DFT results

1. Lu5Se4 (space group R-3m): r²SCAN max. atomic moment 0.06 Bohr magnetons, saturation magnetization 0.02 T, absolute value of the spin polarization at E_F 1 %
2. GaNaO6Si2 (space group C2/c, monoclinic), temperature: 300: HSE06 lattice thermal cond. κ_latt ∥ c (T = 300 K, HSE06, Boltzmann eq.) 8.01 W/(m K)
3. LiMo2O8Sm (space group I-4, tetragonal): HSE06 (remark: 4f levels left out) calculated energy gap 4.76 eV
4. monoclinic O4WZn: r²SCAN+U shear modulus G 57 GPa, modulus of elasticity in tension 154 GPa